Cd3Te4Tl2 (space group P-4m2) by r2SCAN+rVV10 → calculated density 6.77 g/cm3, energy relative to competing phases 36 meV per atom, atomization energy per atom 2.50 eV atom⁻¹
AlCr2GaV2 (space group P3m1) by r2SCAN → formation energy from the elements -0.19 eV atom⁻¹